Computed values

crystal, space group, case, functional, result
orthorhombic Sc7Ge2Te2, No. 44, treated as non-magnetic, r²SCAN, formation energy -0.91 eV per atom
tetragonal Sr4Mo3O10, No. 139, -, "r2SCAN+DMFT at 600 K, paramagnetic", highest DMFT-calculated instantaneous local moment along the quantization axis 1.80 μ_B; largest screened local moment along one axis from paramagnetic DMFT 0.67 μ_B; DMFT spectral gap in the paramagnetic state 0.0 eV